Simulation summary

According to transition-state theory with Eckart tunneling on CCSD(T)//ωB97X-D3(BJ), the gas-phase protolysis Ta(CH3)(OH)2Cl2 + H2O → Ta(OH)3Cl2 + CH4 (remark: the same calculation in ωB97M-V missed its lab check on rates; its basis overbinds saddles with such heavy atoms, so the barrier is probably too low) has a log10 k at 100 °C (high-pressure limit, k in cm³ molecule⁻¹ s⁻¹) of -16.3, a log10 k at 200 °C (high-pressure limit, k in cm³ molecule⁻¹ s⁻¹) of -15.8, a log10 k at 300 °C (high-pressure limit, k in cm³ molecule⁻¹ s⁻¹) of -15.4 and a log10 k at 400 °C (high-pressure limit, k in cm³ molecule⁻¹ s⁻¹) of -15.1.

According to LAK on r2SCAN geometries, an O atom (bonded to 2 In, 1 Ga and 1 Zn; 3.66 Å from the defect) at interstitial H (charge -1; as H on metal; nearest metals Zn at 1.7 Å, Zn at 1.9 Å, Zn at 2.5 Å, Zn at 2.8 Å and Zn at 3.1 Å) in amorphous In-Ga-Zn-O (In:Ga:Zn = 2:1:3) (remark: such values missed their lab check; a learned potential made the glass; usually not the lowest form at this charge; includes a lasting rearrangement of the glass) has an electric quadrupole coupling constant C_Q of the O-17 nucleus of -1.44 MHz.

At the r2SCAN + T-matrix and Boltzmann transport level, Se on O's site in beta-Ga2O3 (C2/m) (threefold (two octahedral Ga neighbors) O site, charge +2, Se relaxed off the site, no free-carrier scattering, 1e20 defects/cm³) (remark: this method missed its lab check on dopants that give free carriers) shows an average inverse relaxation time for phonon-defect scattering at 1.5 THz (mass term only) of 0.39 ns⁻¹, an average inverse relaxation time for phonon-defect scattering at 2 THz (mass term only) of 1.7 ns⁻¹, an average inverse relaxation time for phonon-defect scattering at 3 THz (mass term only) of 21 ns⁻¹, an average inverse relaxation time for phonon-defect scattering at 4 THz (mass term only) of 27 ns⁻¹ and an average inverse relaxation time for phonon-defect scattering at 6 THz (mass term only) of 26 ns⁻¹.

At the DFT-r2SCAN level, a $\mathrm{Cl_{i}}$ center in hafnium diboride (P6/mmm, hexagonal) (ground-state configuration, Cl adjacent to 2 B, Cl$_{2}$ gas as the Cl reservoir) (remark: not checked against measurements) shows a solution energy E$_{sol}$ excluding zero-point energy of 12.32 eV and a heat of solution with zero-point correction of 12.41 eV.

At the harmonic transition-state theory on r2SCAN+rVV10//rev-vdW-DF2 level, the reaction Pt(CH2)(CH3)(CO)2* → Pt(CH3)(CO)2* + CH2* on Pt(111) (remark: the same calculation in rev-vdW-DF2 missed its lab check on barriers; a ligand is bound by another atom than usual; the barrier may be far too high, as the path may not begin at the reactant's lowest pose) shows a log10 of the backward rate constant in site⁻¹ s⁻¹ at 300 °C and unit coverages of 7.4.

At the PBEsol (partly with r2SCAN force constants) + T-matrix and Boltzmann transport level, Fe on Si's site in 4H-SiC (P63mc) (4H polytype, hexagonal (h) Si site, charge +2, 2 unpaired electrons, no free-carrier scattering, 1e20 defects/cm³) (remark: the same calculation in r2SCAN missed its lab check on dopants that give free carriers; the defect's scattering is probably a little low; leaves out scattering by the defect's spin or reorientation; from a small supercell, whose images affect the defect strongly; sensitive to a small gap between the defect's levels) shows a lattice thermal conductivity perpendicular to the c axis at room temperature of 228 W/m·K and a c-axis lattice thermal conductivity κ$_{L}$ at room temperature of 205 W/m·K.

According to DFT-r2SCAN, a Ga atom (bonded to 5 O; 3.25 Å from the defect) at interstitial H (charge -1; as H on metal; nearest metals Ga at 1.6 Å, Ga at 1.8 Å, Zn at 2.8 Å, Ga at 3.1 Å and In at 3.2 Å) in amorphous In-Ga-Zn-O (In:Ga:Zn = 1:4:1) (remark: such values missed their lab check; a learned potential made the glass; usually not the lowest form at this charge) has a gallium-71 quadrupolar coupling C_Q of 17.5 MHz and an electric field gradient asymmetry parameter of 0.69.

According to DFT-r2SCAN, a $\mathrm{Co_{Hf}}$ center in hafnium carbide (Fm-3m, cubic) (chemical potentials bounded by the elemental phases or spontaneous vacancy formation, competing compounds not considered) (remark: not checked against measurements) has a Co impurity formation energy in the Hf-rich limit, referenced to bulk Co of 5.00 eV and a Co impurity formation energy in the C-rich limit, referenced to bulk Co of 3.55 eV.

At the binary-encounter-Bethe (BEB) theory on Hartree-Fock orbitals with an ωB97M-V threshold level, gaseous NiI (name: nickel monoiodide) (remark: not checked against measurements; its ionization threshold is unsure) shows an electron-impact total ionization cross section (TICS) at 10 eV of 0.570 Å² and an electron-impact total ionization cross section (TICS) at 12 eV of 1.72 Å².

At the PBEsol on rescaled r2SCAN geometries level, a free-standing (112) slab, 0.91 nm thick, of titanium trialuminide (I4/mmm, tetragonal) (D0₂₂ (tI8) structure, thickness 4 atomic layers) (remark: functionals differ widely on its moments) shows a g(E$_{F}$), electronic density of states per atom at the Fermi level of 0.524 states/(eV atom).

According to HSE06 ΔSCF on r2SCAN+rVV10 geometries, a surface In atom (bonded to 5 O, and to I of the adsorbate; 1.0 Å below the adsorbate-free surface's top heavy atom) beside reacted SiH2I2 (split into H2ISi (on O) and I (on In)) on clean In$_{2}$O$_{3}$(111) (bixbyite, space group Ia-3) (adsorbate coverage of 0.56 per nm²) (remark: its lab check passed, but had no case like this; its calibration, in a metal, may not carry over; other products may be lower) has a binding energy E$_{b}$ of the indium 3d5/2 level with respect to the vacuum level of the surface without adsorbates (calibrated to one measured line) of 449.54 eV.

According to DFT-r2SCAN, $\mathrm{N_{i}}$–$\mathrm{V_{Re}}$ in Al$_{6}$Re (Cmcm, orthorhombic) (remark: another form has nearly the same energy) has a relaxation volume in a 224-site supercell of 2.2 Å3, a distance from the point-defect atom to the closest aluminum atom of 1.84 angstrom and a d(N–vac) of 2.39 angstrom.

At the DD-PBE0 on HSE06 geometries level, $\mathrm{F_{O}}$–$\mathrm{Nb_{Hf}}$ in baddeleyite-type hafnium oxide (charge -1, spin 1/2, on the O site with 3 Hf at a mean 2.08 Å, about C1 symmetry, nucleus: Hf with 7 O at 2.04 to 2.29 Å, 3.31 Å from the atom with the most spin) (remark: hardly checked against measurements for such a metal; this charge is never the stable one; the isotropic part lacks core polarization) shows an A$_{iso}$(¹⁷⁷Hf) of 7.66 MHz and a dipolar ¹⁷⁷Hf hyperfine coupling constant T (A∥ = a$_{iso}$ + 2T) of 0.38 MHz.

At the RPBE//rev-vdW-DF2 level, the reaction CoCp(CO)2* → Co(CO)2* + (Cp)* on Si-terminated CoSi2(111) precovered with 6.1 Co per nm² (in-plane cell area 1.49 nm²) (remark: an adsorbed state may be short-lived; it may split as it lands; DFT didn't follow the whole path) shows a barrier height from the adsorbed reactant to the transition state of 0.75 eV.

According to rev-vdW-DF2//r2SCAN+rVV10, the reaction HBr(g) → Br(surface) + 1/2 H2(g) on initially clean Mo(100) after adsorption of 1.3 Br atoms per nm² (surface area of 0.79 nm² per cell) (remark: r2SCAN+rVV10 missed its lab check; a rebuilt layer, which a real surface needn't reach; r2SCAN+rVV10's magnetism here may be an artefact) has a ΔE$_{r}$ averaged over coverage from 0 to this value of -2.53 eV.

According to CCSD(T)//ωB97X-D3(BJ), the gas-phase ion-pair formation e⁻ + SnMe3(NCO) → SnMe2(NCO)⁺ + CH3⁻ + e⁻ (remark: not checked against measurements) has a thermodynamic threshold energy at 0 K of 9.93 eV.

According to r2SCAN+rVV10, one Cs atom on free-standing monolayer h-BN with a 21.8° tilt boundary of pentagons and heptagons, with N-N bonds (where it lands from above) has a net Bader charge of Cs of 0.22 e, a Hirshfeld moment on Cs of 0.69 Bohr magnetons, a total magnetization of 1 Bohr magnetons, a minimum Cs–N separation of 3.41 angstrom and a minimum Cs–B separation of 3.65 angstrom.

According to binary-encounter-Bethe (BEB) theory on Hartree-Fock orbitals with an ωB97M-V threshold, gaseous InMe2(AsH3) (name: (arsine)dimethylindium) (remark: this method missed its lab check) has a maximum total electron-impact ionization cross section of 15.9 Å².

According to RPBE on r2SCAN geometries, Sn on Ni's site in Ni2Si (Pnma) (the lowest of the inequivalent sites) (remark: not checked against measurements) has a dissolution energy of Sn with elemental bulk Sn and Ni as reference states of 3.35 eV.

At the transition-state theory with Eckart tunneling on ωB97M-V//ωB97X-D3(BJ) level, the gas-phase protolysis Ni(CH2CHCH2)Cp + (CH3)3CNH2 → Ni((CH3)3CNH)Cp + CH3CHCH2 (remark: this method missed its lab check on rates; needs a change of spin, so may be far slower) shows a log_10 P$_{rxn}$ per collision (triplet PES, T = 100 °C, high-pressure limit) of -17.3, a log_10 P$_{rxn}$ per collision (triplet PES, T = 200 °C, high-pressure limit) of -14.9, a log_10 P$_{rxn}$ per collision (triplet PES, T = 300 °C, high-pressure limit) of -13.3 and a log_10 P$_{rxn}$ per collision (triplet PES, T = 400 °C, high-pressure limit) of -12.1.

According to r2SCAN on r2SCAN+rVV10 geometries, an N atom (in C2H6N; bonded to 2 C, and to Ti of the surface) of the adsorbed product of the step ZrCp(NMe2)3 → Zr(C5H5)(NMe2)2* + NMe2* on clean TiN(100) surface (adsorbate coverage of 0.86 per nm²) (remark: the program warned about the relaxation's electronic state; the product may have lower forms) has a net Bader charge of the nitrogen atom in the ground state of -1.23 e.

According to HSE06 on r2SCAN geometries, an O atom (bonded to 4 In; 3.76 Å from the defect) at interstitial H (charge +1; as a hydroxyl; nearest metals Ga at 2.4 Å, In at 2.6 Å, Ga at 2.6 Å, In at 2.9 Å and In at 2.9 Å) in amorphous In-Ga-Zn oxide (In:Ga:Zn = 3:1:1) (remark: such values missed their lab check; a learned potential made the glass) has an electric quadrupole coupling constant C_Q of the O-17 nucleus of 1.41 MHz.

According to HSE06-D3(BJ) on r2SCAN+rVV10 geometries, one HCl molecule on free-standing trigonal-prismatic (1H) monolayer MoS$_{2}$ with a single-ring pore of three Mo and three S columns (remark: r2SCAN+rVV10 missed its lab check on the few such cases measured; the empty sheet may be in a higher spin state; one such state, which may not be the lowest) has a reaction energy for dissociative chemisorption from the gas phase of -2.83 eV.

At the r2SCAN+rVV10 level, the Ir(001)/P4mm-PbZr$_{0.5}$Ti$_{0.5}$O$_{3}$(001)/Ir(001) junction in short circuit (17 cation planes thick, ending in PbO, ordered alloy, fcc Ir strained to fit the film, abrupt single-domain model) (remark: not checked against measurements) shows a P$_{z}$(film center)/P$_{z}$(bulk) of 102 %.

According to HSE06 (relaxed in HSE06) + transition-state theory with r2SCAN prefactors, hydrogen interstitial (H_i) in a-In-Ga-Mg-O with In:Ga:Mg = 1:1:1 (remark: a learned potential made the glass; the activation energy is too high, to judge by measurements on In-Ga-Zn oxides) has a sample-to-sample spread (σ) of the diffusion activation energy E$_{a}$, q = +1, over 100–400 °C of 0.35 eV.

At the PBEsol on HSE06 geometries level, $\mathrm{B_{Ga}}$–$\mathrm{Mn_{Ga}}$ in wurtzite gallium nitride (charge +1, spin 3/2, about C1 symmetry, nucleus: N with 1 Mn at 1.88 Å and 3 Ga at 2.00 to 2.01 Å, 1.88 Å from the atom with the most spin) shows an isotropic ¹⁴N hfcc of -1.96 MHz, a dipolar hyperfine coupling T of ¹⁴N (A∥ = A$_{iso}$ + 2T) of -1.40 MHz, a C$_{Q}$(¹⁴N) of 0.89 MHz and a spin-up minus spin-down electron count in the atom's Voronoi cell of 0.000 electrons.

According to rev-vdW-DF2, the band of the Si-O stretch of OH bonded to Si (the lower in wavenumber of 2 such; one mode per cell) at the reacting site after the step O-H* + SiMe2(NMe2)2 → O-SiMe(NMe2)2* + CH4 on (101)-oriented alpha-cristobalite SiO$_{2}$ with 4.9 Q3 Si-OH surface sites per nm² (in-plane cell area of 1.6 nm²) (remark: such values missed their lab check in r2SCAN+rVV10; the product may have lower forms) has a harmonic normal-mode frequency of 874 cm-1.

At the DD-PBE0 on HSE06 geometries level, $\mathrm{Ge_{Zr}}$–$\mathrm{Nb_{Zr}}$ in monoclinic zirconia (P2$_{1}$/c, monoclinic) (charge 0, spin 1/2, about C1 symmetry, nucleus: Zr with 7 O at 2.05 to 2.28 Å, 3.65 Å from the atom with the most spin) (remark: not checked against measurements; this charge is never the stable one) shows a C$_{Q}$(⁹¹Zr) of -20.0 MHz.

At the DD-RSH-CAM level, a $\mathrm{Cr_{Al}}$ center in AlGa$_{3}$P$_{4}$ (P-43m, cubic) (ordered alloy) shows a shortest Cr–P bond length, q = +1 of 2.35 angstrom, an off-centre displacement of the Cr atom at charge +1 of 0.02 angstrom, a shortest Cr–P bond length, q = 0 of 2.38 angstrom, an off-centre displacement of the Cr atom at charge 0 of 0.14 angstrom, a shortest Cr–P bond length, q = -1 of 2.43 angstrom and an off-centre displacement of the Cr atom at charge -1 of 0.00 angstrom.

At the DFT-r2SCAN level, Ge_P substitutional defect at a 30° Shockley partial with B core in boron phosphide (F-43m, cubic) (Burgers vector 1/6⟨112⟩, line along ⟨110⟩, glide plane (111), core structure: glide set, with its core atoms paired along the line, one defect per 12.8 Å of line) (remark: this method missed its lab check in Si; includes the potential of a charged line, which depends on the cell) shows a segregation energy to the dislocation for charge state -1, sign chosen so that positive means attraction of 0.15 eV.

At the rev-vdW-DF2 level, splitting of HfH(NH$_{2}$)F* into HfHF* + NH$_{2}$* on the mixed hafnium/nitrogen-terminated HfN(100) surface (remark: this method puts whole depositions too far uphill) shows a reaction energy with each species adsorbed separately of 0.79 eV.

According to DFT-PBEsol, the [1-10]-oriented step edge on the (110) face of iridium (Fm-3m, cubic) (average over 11-fold coordinated Ir atoms (neighbors within 3.25 Å) on the stepped (7 7 -1) surface with 13.4 Å wide terraces and unreconstructed single-layer steps) has an outward displacement from the bulk position normal to the vicinal surface of 0.06 angstrom, a mean signed deviation of bond lengths from their bulk values of -0.3 % and an ε$_{d}$ − E$_{F}$ (occupied states only) of -3.70 eV.